Task: estimate the HSE06+D3 result for Ba2MgCd3As4 (No. 115).
Answer: theoretical band-gap energy 0.48 eV